Computed values

FeCo2Al3 [I4/mmm] by r²SCAN -> Hill-averaged shear modulus GH 142.8 GPa, E_Hill 345.6 GPa, c11 399.4 GPa, c12 76.85 GPa, c13 119.9 GPa, c33 355.7 GPa
GaSeTeTl [P-6m2, hexagonal], -4.5% biaxial strain in the (0001) plane by r2SCAN+D3(BJ) (remark: doubtful) -> strain energy per atom 21.76 meV atom⁻¹
LiAg2TaSe4 [I-4], -3% uniaxial strain along [100] by SCAN0 -> theoretical electronic band gap 2.9 eV
LiNbRuGe [F-43m], on the lattice of LiNbRuSi by GGA-PBEsol -> K0 212 GPa
Pb2YSbO6 [Fm-3m] by r²SCAN -> median optical excitation energy 6.409 eV
O6RbSbV2 [I-42m, tetragonal] by r²SCAN -> density of states within about 0.2 eV of the Fermi energy 0.354 states/eV per atom, spin polarisation in the vicinity of the Fermi level 100 %, maximum spin magnetic moment on a single atom 1.101 Bohr magnetons
intermetallic Zr8Cu2FeNi [P422, tetragonal], +3.6% shear strain between [001] and [110] by EAM (force field) -> strain energy per atom 3.756 meV atom⁻¹, shear stress component 1.856 GPa
corundum-type In2O3 [R-3c, rhombohedral] by GW (G₀W₀@PBEsol) -> theoretical electronic band gap 2.3 eV [experiment: band gap 3.0 eV (corundum type, approximate)]